{"compound": "InSbSe", "space_group": "Pm, No. 6", "method": "r2SCAN+rVV10", "magnetic moment per atom [Bohr magnetons per atom]": 0.0}